First-principles data

RbLaRu2O6 (space group P4/mmm); r²SCAN; density of states within about 0.4 eV of the Fermi level: 0.361 states/eV per atom; spin polarisation near the Fermi level: -39.13 %